Computed values

Formula  Symmetry  Functional  Result
Rb3Ca2VMo2O12  C2/c  an optimally tuned hybrid with spin-orbit coupling  calculated band gap 6.33 eV
CsYMnS₃ (cesium yttrium manganese sulfide)  No. 63  r2SCAN+rVV10  volume 27.2 Å³/atom